Simulation summary

c-boron nitride, As<sub>B</sub> defect, charge-neutral; r2SCAN + T-matrix and Boltzmann transport (remark: this method missed its lab check); phononic thermal conductivity at 300 K with 1 × 10¹⁷ defects per cubic centimeter: 809 W/mK; k<sub>L</sub> (300 K, defect conc. 1e18 cm⁻³): 767 W/mK; κ<sub>L</sub> at 300 K with 1 × 10¹⁹ defects/cm³: 577 W/mK; κ<sub>L</sub> at 300 K with 1 × 10²⁰ defects/cm³: 254 W/mK; lattice thermal conductivity at 300 K for a defect concentration of 1 × 10²¹ cm⁻³: 79.0 W/mK
aluminum nitride, H<sub>N</sub> defect, charge state -2, off-site H (interstitial–vacancy-like), free-carrier scattering neglected, defect concentration 1×10²⁰ cm⁻³, directionally averaged; r2SCAN + T-matrix and Boltzmann transport (remark: this method missed its lab check on dopants that give free carriers; the defect's scattering is probably a little low; its structure depends on the supercell's size); κ<sub>L</sub> (300 K, boundary MFP 20 nm): 26.8 W/mK; κ<sub>L</sub> (300 K, boundary MFP 100 nm): 53.6 W/mK; κ<sub>L</sub> (300 K, boundary MFP 1000 nm): 89.2 W/mK
3C-silicon carbide, W<sub>Si</sub> defect, defect charge +2, carrier-phonon scattering not included; PBEsol (partly with r2SCAN force constants) + T-matrix and Boltzmann transport (remark: the same calculation in r2SCAN missed its lab check on dopants that give free carriers; the defect's scattering is probably a little low; rough, as it's largely extrapolated to long waves; from a small supercell, whose images affect the defect strongly); lattice thermal conductivity at 300 K for a defect concentration of 1 × 10²¹ cm⁻³: 39.9 W/mK
zinc-blende aluminum phosphide [F-43m], Si<sub>P</sub> defect, defect charge -1, carrier-phonon scattering not included; PBEsol (partly with r2SCAN force constants) + T-matrix and Boltzmann transport (remark: the same calculation in r2SCAN missed its lab check on dopants that give free carriers; the defect's scattering is probably a little low; the change in the bonds probably reaches beyond the atoms calculated); phononic thermal conductivity at 300 K with 1 × 10¹⁷ defects per cubic centimeter: 82.6 W/mK; k<sub>L</sub> (300 K, defect conc. 1e18 cm⁻³): 82.5 W/mK; κ<sub>L</sub> at 300 K with 1 × 10¹⁹ defects/cm³: 81.3 W/mK; κ<sub>L</sub> at 300 K with 1 × 10²⁰ defects/cm³: 72.2 W/mK; lattice thermal conductivity at 300 K for a defect concentration of 1 × 10²¹ cm⁻³: 45.3 W/mK
ZnInGaO4 [R3m, no. 160], boron at the zinc position, modeled as ordered, net charge +1 per defect, ignoring phonon scattering by free carriers, mean over all directions; HSE06 (partly with r2SCAN force constants) + T-matrix and Boltzmann transport (remark: the same calculation in r2SCAN missed its lab check on dopants that give free carriers; the defect's scattering is probably a little low; the real, disordered material conducts heat much less well); phononic thermal conductivity at 300 K with 1 × 10¹⁷ defects per cubic centimeter: 25.4 W/mK; k<sub>L</sub> (300 K, defect conc. 1e18 cm⁻³): 25.2 W/mK; κ<sub>L</sub> at 300 K with 1 × 10¹⁹ defects/cm³: 24.0 W/mK; κ<sub>L</sub> at 300 K with 1 × 10²⁰ defects/cm³: 18.8 W/mK; lattice thermal conductivity at 300 K for a defect concentration of 1 × 10²¹ cm⁻³: 10.7 W/mK
magnesium oxide, Nb<sub>Mg</sub> defect, neutral defect with 3 unpaired electrons, concentration 1 × 10²⁰ cm⁻³; r2SCAN + T-matrix and Boltzmann transport (remark: this method missed its lab check; leaves out scattering by the defect's spin or reorientation); κ<sub>L</sub> (300 K, defect mass perturbation only): 44.4 W/mK; lattice thermal conductivity κ<sub>L</sub> at 300 K including only the force-constant perturbation of the defect: 46.2 W/mK
gallium nitride, Zn<sub>Ga</sub> defect, charge state -1, free-carrier scattering neglected, defect concentration 1 × 10²⁰ cm⁻³; r2SCAN + T-matrix and Boltzmann transport (remark: this method missed its lab check on dopants that give free carriers; the defect's scattering is probably a little low); lattice thermal conductivity perpendicular to the c axis at 300 K: 188 W/mK; lattice thermal conductivity along the c axis at 300 K: 188 W/mK
rutile tin dioxide, V_Sn, defect charge -4, conc. 1E20 cm-3, w/o free-carrier scattering, directional avg.; HSE06 (partly with r2SCAN force constants) + T-matrix and Boltzmann transport (remark: the same calculation in r2SCAN missed its lab check on dopants that give free carriers; the defect's scattering is probably a little low; the change in the bonds probably reaches beyond the atoms calculated; a lower structure may have been missed; this charge state may not be the stable one); κ<sub>L</sub> (300 K, boundary MFP 20 nm): 8.43 W/mK; κ<sub>L</sub> (300 K, boundary MFP 100 nm): 13.0 W/mK; κ<sub>L</sub> (300 K, boundary MFP 1000 nm): 18.6 W/mK
wurtzite ZnO [P63mc], P on Zn's site, charge +3, no free-carrier scattering, averaged over directions; HSE06 (partly with r2SCAN force constants) + T-matrix and Boltzmann transport (remark: the same calculation in r2SCAN missed its lab check on dopants that give free carriers; the defect's scattering is probably a little low); phononic thermal conductivity at 300 K with 1 × 10¹⁷ defects per cubic centimeter: 54.0 W/mK; k<sub>L</sub> (300 K, defect conc. 1e18 cm⁻³): 52.5 W/mK; κ<sub>L</sub> at 300 K with 1 × 10¹⁹ defects/cm³: 43.6 W/mK; κ<sub>L</sub> at 300 K with 1 × 10²⁰ defects/cm³: 23.9 W/mK; lattice thermal conductivity at 300 K for a defect concentration of 1 × 10²¹ cm⁻³: 9.10 W/mK
silicon, vanadium interstitial, charge state +2, 3 unpaired electrons, free-carrier scattering neglected; r2SCAN + T-matrix and Boltzmann transport (remark: this method missed its lab check on dopants that give free carriers; leaves out scattering by the defect's spin or reorientation); phononic thermal conductivity at 300 K with 1 × 10¹⁷ defects per cubic centimeter: 165 W/mK; k<sub>L</sub> (300 K, defect conc. 1e18 cm⁻³): 163 W/mK; κ<sub>L</sub> at 300 K with 1 × 10¹⁹ defects/cm³: 150 W/mK; κ<sub>L</sub> at 300 K with 1 × 10²⁰ defects/cm³: 97.4 W/mK; lattice thermal conductivity at 300 K for a defect concentration of 1 × 10²¹ cm⁻³: 39.0 W/mK
c-indium oxide, H<sub>O</sub> defect, charge state +1, free-carrier scattering neglected, defect concentration 1 × 10²⁰ cm⁻³; PBEsol (partly with r2SCAN force constants) + T-matrix and Boltzmann transport (remark: the same calculation in r2SCAN missed its lab check on dopants that give free carriers; rough, as an atom is too loosely held to be harmonic); κ<sub>L</sub> (300 K, defect mass perturbation only): 12.8 W/mK
α-alumina, Zn<sub>i</sub> defect, defect charge +2, conc. 1E20 cm-3, w/o free-carrier scattering, directional avg.; PBEsol (partly with r2SCAN force constants) + T-matrix and Boltzmann transport (remark: the same calculation in r2SCAN missed its lab check on dopants that give free carriers; the defect's scattering is probably a little low); κ<sub>L</sub> (300 K, massless defect, IFC perturbation only): 28.9 W/mK
zinc-blende boron phosphide [F-43m], F<sub>i</sub> defect, charge state +1, free-carrier scattering neglected, defect concentration 1 × 10²⁰ cm⁻³; r2SCAN + T-matrix and Boltzmann transport (remark: this method missed its lab check on dopants that give free carriers; rough, as an atom is too loosely held to be harmonic; its structure depends on the supercell's size); κ<sub>L</sub> (300 K, massless defect, IFC perturbation only): 252 W/mK
wurtzite beryllium oxide [P6<sub>3</sub>mc], V_O, defect charge +2, conc. 1E20 cm-3, w/o free-carrier scattering, directional avg.; HSE06 (partly with r2SCAN force constants) + T-matrix and Boltzmann transport (remark: the same calculation in r2SCAN missed its lab check on dopants that give free carriers; the defect's scattering is probably a little low; a lower structure may have been missed; this charge state may not be the stable one); κ<sub>L</sub> (300 K, boundary MFP 20 nm): 40.6 W/mK; κ<sub>L</sub> (300 K, boundary MFP 100 nm): 82.0 W/mK; κ<sub>L</sub> (300 K, boundary MFP 1000 nm): 130 W/mK
gallium arsenide, Zn<sub>i</sub> defect, defect charge +2, carrier-phonon scattering not included; HSE06 (partly with r2SCAN force constants) + T-matrix and Boltzmann transport (remark: the same calculation in r2SCAN missed its lab check on dopants that give free carriers; the defect's scattering is probably a little low); phononic thermal conductivity at 300 K with 1 × 10¹⁷ defects per cubic centimeter: 46.1 W/mK; k<sub>L</sub> (300 K, defect conc. 1e18 cm⁻³): 45.6 W/mK; κ<sub>L</sub> at 300 K with 1 × 10¹⁹ defects/cm³: 41.2 W/mK; κ<sub>L</sub> at 300 K with 1 × 10²⁰ defects/cm³: 26.2 W/mK; lattice thermal conductivity at 300 K for a defect concentration of 1 × 10²¹ cm⁻³: 11.3 W/mK
cubic BAs [F-43m], Sb on B's site, charge +1, 1 unpaired electron, no free-carrier scattering, 1e20 defects/cm³; HSE06 (partly with r2SCAN force constants) + T-matrix and Boltzmann transport (remark: the same calculation in r2SCAN missed its lab check on dopants that give free carriers; leaves out scattering by the defect's spin or reorientation; from a small supercell, whose images affect the defect strongly); κ<sub>L</sub> (300 K, defect mass perturbation only): 153 W/mK; lattice thermal conductivity κ<sub>L</sub> at 300 K including only the force-constant perturbation of the defect: 140 W/mK